First-principles data

Formula & Space group & System & Method & Remark & Result \\
\hline
AlN(0001) with 75% F coverage relative to the top-layer Al sites & - & surface Al atom (bonded to 3 N and F; 1.8 Å below the adsorbate-free surface's top heavy atom) beside intact adsorbed TiCl4, surface coverage 1.00 nm⁻² & r²SCAN on r²SCAN+rVV10 geometries & the slab has an unscreened polarization field; a bond of the surface opens & net Bader charge of the aluminum atom in the ground state 2.42 e; Q$_{Bader}$ of Al (final state, incl. core-hole charge) 2.68 e \\
HfB2 & P6/mmm & Al migration by the vacancy mechanism, on Hf's site, paired with a vacancy of Hf & r²SCAN & - & Q$_B$(Al, TS) from Bader charge analysis 2.05 e; magnetic moment of Al at the transition state 0 μ_B; defect relaxation volume in the saddle-point configuration 0.6 Å^3; d$_{min}$(Al-B) at the TS 2.26 Å; d$_{min}$(Al-Hf) at the TS 2.64 Å \\
a-HfO$_2$ functionalized with OH at 6.7 groups/nm² & - & Al atom (bonded to H and 2 C, and to O of the surface) of intact adsorbed AlHMe2, surface coverage 0.84 nm⁻² & r²SCAN on r²SCAN+rVV10 geometries & one small patch, and a learned potential made the glass & net Bader charge of the aluminum atom in the ground state 2.32 e; Q$_{Bader}$ of Al (final state, incl. core-hole charge) 2.42 e; adsorbate Bader electron gain in the core-hole state (overstates charge transfer) 0.25 \\
sapphire (Al$_2$O$_3$) & - & C–Cl complex ($\mathrm{C_{Al}}$–$\mathrm{Cl_{O}}$), charge state 0 & r²SCAN & - & atoms-in-molecules (AIM) charge of one aluminum atom 3.0 Å from the defect's center 2.50 e; atoms-in-molecules (AIM) charge of one aluminum atom 3.2 Å from the defect's center 2.52 e; atoms-in-molecules (AIM) charge of one oxygen atom 3.3 Å from the defect's center -1.64 e; atoms-in-molecules (AIM) charge of one aluminum atom 3.4 Å from the defect's center 2.51 e; atoms-in-molecules (AIM) charge of one aluminum atom 4.1 Å from the defect's center 2.51 e; atoms-in-molecules (AIM) charge of one aluminum atom 4.2 Å from the defect's center 2.51 e \\
cubic W & Im$\bar{3}$m, cubic & Al at a substitutional site ($\mathrm{Al_{W}}$), 108-atom host supercell & r²SCAN & - & Bader charge on Al 1.58 e; d$_{min}$(Al-W) 2.77 Å; distance of the aluminum atom from its nominal lattice position 0.00 Å; CN(Al) 8; Ω$_{rel}$ -1.7 Å^3; isotropic elastic dipole P$_{iso}$ -3.5 eV \\
bare Al(111) & - & surface Al atom (bonded to 9 Al, and to N of the adsorbate; 0.1 Å above the adsorbate-free surface's top heavy atom; one of 2 alike) beside reacted NO (split into N (on Al) and O (on Al)), coverage 0.91 per nm² & r²SCAN on r²SCAN+rVV10 geometries & other products may be lower & net Bader charge of the aluminum atom in the ground state 0.90 e; Q$_{Bader}$ of Al (final state, incl. core-hole charge) -0.28 e; max–min spread in initial-state Al 2p3/2 chemical shifts among like atoms 0.05 eV \\